Ca4IrO6 (R-3c), Cd substituting for Ir, 1 in 4 by AK13 => net spin moment of the cell 5 μB, largest spin moment on one atom 1.095 μB
ilmenite cadmium metastannate, substitutional vanadium on the Sn site, 1-in-8 replacement by PBEsol (remark: doubtful) => net spin moment of the cell 0.481 μB, largest spin moment on one atom 0.380 μB
Zn$_6$MgS$_3$Te$_4$ (Cm), substitutional As on the Te site (site 3 of 4), 1-in-12 replacement by r2SCAN+D3(BJ) (remark: doubtful) => net spin moment of the cell 0.250 μB, largest spin moment on one atom 0.051 μB
zinc-blende gallium(III) arsenide, substitutional Ti on the Ga site, 1-in-16 replacement by MGGAC => net spin moment of the cell 1 μB, largest spin moment on one atom 0.864 μB
SnZnCu$_2$Se$_2$Te$_2$ (Fmm2), substitutional Co on the Cu site, 1-in-8 replacement by HSE03 => net spin moment of the cell 2.093 μB, largest spin moment on one atom 1.975 μB
rhombohedral chromium trichloride, substitutional Pt on the Cr site, 1-in-8 replacement by LDA => net spin moment of the cell 22 μB, largest spin moment on one atom 2.704 μB
MnMgF$_4$ (P2$_1$/c), substitutional Cl on the F site (next to 1 Mg and 2 Mn), 1-in-24 replacement by r2SCAN+rVV10 => net spin moment of the cell 0.000 μB, largest spin moment on one atom 4.444 μB
wolframite-type magnesium molybdate, substitutional P on the O site (next to 1 Mg and 2 Mo), 6.25% P doping by r2SCAN => net spin moment of the cell 1 μB, largest spin moment on one atom 0.759 μB
wolframite-type gallium tantalate, substitutional Al on the Ta site, 1-in-4 replacement by PBEsol => net spin moment of the cell 2 μB, largest spin moment on one atom 0.484 μB
Al$_3$Ga$_2$In$_3$As$_8$ (P222), neutral vacant As site (next to 2 Al, 1 Ga and 1 In), periodic cell with 32 atoms by r2SCAN (remark: doubtful) => net spin moment of the cell 0.333 μB, largest spin moment on one atom 0.050 μB
SnSi$_{11}$ (P31m), neutral vacant Si site (site 2 of 5), periodic cell with 36 atoms by WC (remark: doubtful) => net spin moment of the cell 0.196 μB, largest spin moment on one atom 0.017 μB
CaMnGe2O7 (C2), F substituting for O (site 2 of 4), 1 in 21 by PBEsol => net spin moment of the cell 10 μB, largest spin moment on one atom 3.222 μB
NiFr$_2$Cl$_6$ (Fm-3m), neutral Cu in an interstitial position, periodic cell with 36 atoms by r2SCAN (remark: doubtful) => net spin moment of the cell 1 μB, largest spin moment on one atom 0.917 μB
beta-Sr2SiO4 (P21/c), Cd substituting for Si, 1 in 4 by PBEsol (remark: doubtful: two programs disagree under PBEsol) => net spin moment of the cell 2 μB, largest spin moment on one atom 0.538 μB
KBO2 (R-3c), neutral B vacancy, 48-atom cell by r2SCAN => net spin moment of the cell 1 μB, largest spin moment on one atom 0.395 μB
ZrSiC$_2$ (P3m1), substitutional N on the C site (site 4 of 8), 12.5% N doping by PBEsol (remark: doubtful: the moment doesn't fit the electron count, so bands are partly filled on this k-mesh) => net spin moment of the cell 0.769 μB, largest spin moment on one atom 0.162 μB